{"compound": "TaNbW2S8", "space_group": "P-6m2", "method": "v2-sregTM", "DOS within ~0.4 eV of EF [states/eV per atom]": 0.355}
{"compound": "intermetallic Ti2Sn", "space_group": "Cmcm, #63", "system": "gallium-on-tin substitution (Ga_Sn), substitution level 1/12", "method": "DFT-HSE06", "remark": "doubtful: it relaxed to a cell whose proportions differ from the given one's by over 8%", "DOS within ~0.4 eV of EF [states/eV per atom]": 0.690}
{"compound": "intermetallic Zr8Zn7Cu", "space_group": "I4/mmm, #139", "system": "near pair", "method": "DFT-PBEsol", "DOS within ~0.4 eV of EF [states/eV per atom]": 0.664}
{"compound": "Ca2Ru3CoB4 (calcium ruthenium cobalt boride)", "space_group": "P-4m2, #115", "system": "copper-on-ruthenium substitution (Cu_Ru) (site 3 of 3), substitution level 1/12", "method": "OFR2", "DOS within ~0.4 eV of EF [states/eV per atom]": 0.428}
{"compound": "Ba2Pt8As (barium platinum arsenide)", "space_group": "Cm, #8", "method": "DFT-r2SCAN", "DOS within ~0.4 eV of EF [states/eV per atom]": 0.478}
{"compound": "intermetallic BaSrMg5Ag5", "space_group": "Pmmm, #47", "method": "LAK", "DOS within ~0.4 eV of EF [states/eV per atom]": 0.501}
{"compound": "ScZnGaAl", "space_group": "Pmmm", "system": "neutral Al-on-Sc antisite, 32-atom cell", "method": "DFT-PBEsol", "DOS within ~0.4 eV of EF [states/eV per atom]": 0.354}
{"compound": "intermetallic Nb14RuPt", "space_group": "Cmmm, #65", "system": "neutral missing niobium atom (v_Nb) (site 4 of 6), supercell of 32 atoms", "method": "DFT-r2SCAN", "DOS within ~0.4 eV of EF [states/eV per atom]": 0.989}
{"compound": "L12 Rh3Ti", "system": "zirconium-on-titanium substitution (Zr_Ti), 25% Zr doping", "method": "DFT (LDA)", "DOS within ~0.4 eV of EF [states/eV per atom]": 0.880}
{"compound": "Ba2MnZn2As2O2", "space_group": "I4/mmm", "system": "neutral Ba-on-Mn antisite, 36-atom cell", "method": "DFT-r2SCAN", "DOS within ~0.4 eV of EF [states/eV per atom]": 0.098, "spin polarization near the Fermi level [%]": -47.52, "net spin magnetisation per cell [μ_B]": 13.65, "max. atomic spin moment ms [μ_B]": 3.839}
{"compound": "intermetallic BaPt3Ni2", "space_group": "P6/mmm, #191", "system": "neutral antisite platinum on the nickel sublattice (Pt_Ni), supercell of 36 atoms", "method": "SOGGA11", "DOS within ~0.4 eV of EF [states/eV per atom]": 1.132}
{"compound": "TaC (tantalum carbide)", "space_group": "P63/mmc, #194", "system": "molybdenum-on-tantalum substitution (Mo_Ta), substitution level 1/18", "method": "DFT-PBEsol", "DOS within ~0.4 eV of EF [states/eV per atom]": 0.440}
{"compound": "Ta3B2 (tantalum boride)", "space_group": "P4/mbm, #127", "system": "selenium-on-boron substitution (Se_B), substitution level 1/12", "method": "DFT-HSE06", "DOS within ~0.4 eV of EF [states/eV per atom]": 0.198}
{"compound": "SrCo3B2 (strontium cobalt boride)", "space_group": "P6/mmm, #191", "system": "neutral missing strontium atom (v_Sr), supercell of 36 atoms", "method": "SG4", "DOS within ~0.4 eV of EF [states/eV per atom]": 0.650}
{"compound": "Y8C3NSe4", "space_group": "R-3m, #166", "system": "zirconium-on-yttrium substitution (Zr_Y) (next to 2 C and 1 N), 12.5% Zr doping", "method": "DFT-PBEsol", "DOS within ~0.4 eV of EF [states/eV per atom]": 0.250}
{"compound": "intermetallic BaMn2Al9", "space_group": "P6/mmm, #191", "method": "optB88-vdW", "DOS within ~0.4 eV of EF [states/eV per atom]": 0.495, "spin polarization near the Fermi level [%]": -22.38, "max. atomic spin moment ms [μ_B]": 1.384}
{"compound": "intermetallic Ba2Sr6Mg", "space_group": "Immm, #71", "method": "DFT-PBEsol", "DOS within ~0.4 eV of EF [states/eV per atom]": 1.234, "ΔH_mix relative to Ba8Mg (I4/mmm) and Sr8Mg (I4/mmm) [meV atom⁻¹]": 3.845}
{"compound": "Ca2Ta25C27 (calcium tantalum carbide)", "space_group": "Immm, #71", "system": "near pair", "method": "DFT-r2SCAN", "DOS within ~0.4 eV of EF [states/eV per atom]": 0.283}
{"compound": "Pt2PdSe6 (platinum palladium selenide)", "space_group": "P-31m, #162", "method": "DFT (LDA)", "DOS within ~0.4 eV of EF [states/eV per atom]": 0.296}
{"compound": "intermetallic SrPd6In6", "space_group": "C2/m, #12", "method": "DFT-r2SCAN", "DOS within ~0.4 eV of EF [states/eV per atom]": 0.466}
{"compound": "Ti2WSi2C5", "space_group": "R3m, #160", "system": "nitrogen-on-carbon substitution (N_C) (site 5 of 5), 20% N doping", "method": "DFT-r2SCAN", "DOS within ~0.4 eV of EF [states/eV per atom]": 0.244}
{"compound": "intermetallic Hf2Pt9Bi", "space_group": "P4/mmm, #123", "system": "neutral missing platinum atom (v_Pt) (site 2 of 4), supercell of 24 atoms", "method": "DFT-r2SCAN", "DOS within ~0.4 eV of EF [states/eV per atom]": 0.415}
{"compound": "SrMgGaGe2", "space_group": "I-4m2", "method": "DFT-r2SCAN", "DOS within ~0.4 eV of EF [states/eV per atom]": 0.315}
{"compound": "In3S4", "space_group": "Fd-3m", "method": "vdW-DF3-opt2", "DOS within ~0.4 eV of EF [states/eV per atom]": 0.338}